DFT results

hybrid DFT (HSE06) gives monoclinic Sc$_{4}$FeTe(0 0 1) (space group No. 15) (10.1 Å film) a calculated band-gap energy of 0.00 eV. hybrid DFT (HSE06) predicts that cubic PtAg$_{3}$(3 1 1) (space group No. 221) (4.8 Å film) has a calculated band-gap energy of 0.00 eV. hybrid DFT (HSE06) predicts that tetragonal NaTlO$_{2}$(1 0 1) (space group No. 141) (8.5 Å film) has a calculated band-gap energy of 2.26 eV. DFT (LDA) predicts that tetragonal Sc$_{5}$Co$_{4}$Ga(1 1 0) (space group No. 123) (8.8 Å film) has a calculated band-gap energy of 0.00 eV. optB86b-vdW gives a thin film exposing the (010) face of YAlO$_{3}$ (yttrium orthoaluminate) (about 11 Å thick (on the ordered crystal's own axes)) a calculated band-gap energy of 3.66 eV. HSE03 predicts that rhombohedral RbAgF$_{2}$ (space group No. 166) has a calculated band-gap energy of 4.01 eV. DFT (r2SCAN) gives Mn4VFeGe2N2 (space group I422) (remark: doubtful) a calculated band-gap energy of 0.00 eV. hybrid DFT (HSE06) gives monoclinic NbMo$_{2}$Pt$_{2}$Si$_{6}$ (space group No. 8) a calculated band-gap energy of 0.00 eV. hybrid DFT (HSE06) gives tetragonal Ir$_{3}$CuZn$_{4}$(1 0 0) (space group No. 139) (8.4 Å film) a calculated band-gap energy of 0.00 eV. hybrid DFT (HSE06) predicts that trigonal CsTiO$_{6}$I (space group No. 149) has a calculated band-gap energy of 3.79 eV. rVV10 predicts that an ultrathin sheet of orthorhombic GeSSe (space group No. 25) (2 layers) has a calculated band-gap energy of 0.00 eV. HSE12s predicts that the (100) surface of Ba2In3Bi2 (space group C2/m) (11.5 Å film) has a calculated band-gap energy of 0.00 eV. hybrid DFT (HSE06) gives tetragonal Ti$_{4}$IrRh(1 0 1) (space group No. 123) (5.8 Å film) a calculated band-gap energy of 0.00 eV. hybrid DFT (HSE06) predicts that the (10-10) surface of Ca2Au3Zn6 (space group P-62m) (6.6 Å film) has a calculated band-gap energy of 0.00 eV. DFT (r2SCAN) predicts that the (110) surface of Zr5C2N3 (space group I4/mmm) (9.2 Å film) has a calculated band-gap energy of 0.00 eV. DFT (r2SCAN) predicts that the (11-20) surface of LaNiCuGa (space group R3m) (8.4 Å film) has a calculated band-gap energy of 0.00 eV. hybrid DFT (HSE06) gives Ta3NbC4 (space group Fmm2) a calculated band-gap energy of 0.00 eV. DFT-PBEsol gives monoclinic La$_{2}$PdNiCu(0 1 0) (space group No. 11) (14.5 Å film) a calculated band-gap energy of 0.00 eV. hybrid DFT (HSE06) predicts that a thin film exposing the (001) face of Au$_{4}$Ag$_{3}$In$_{2}$ (about 8 Å thick (on the ordered crystal's own axes), with Sn for the outermost Ag) has a calculated band-gap energy of 0.00 eV. DD-r²SCANH gives ZrMoWO8 (space group P3m1) a calculated band-gap energy of 6.01 eV. DFT-PBEsol predicts that the (100) surface of CoCu5Al (space group I4mm) (5.2 Å film) has a calculated band-gap energy of 0.00 eV. HSEsol gives monoclinic K$_{2}$PbSeTe(0 1 0) (space group No. 11) (9.0 Å film) a calculated band-gap energy of 2.35 eV. DFT (r2SCAN) predicts that the (001) surface of Sc3Si (space group Pnma) (8.4 Å film) has a calculated band-gap energy of 0.00 eV. DFT-PBEsol gives tetragonal La$_{2}$ZnIn(1 1 0) (space group No. 123) (5.3 Å film) a calculated band-gap energy of 0.00 eV.